Simulation summary

Hartree-Fock gives Bi2TeSeS (space group C2/m) (remark: doubtful: it includes the strain energy of another functional's geometry) an E_mix (ref. Bi2Te2S and Bi2Se2S, both C2/m) of 0.235 meV per atom.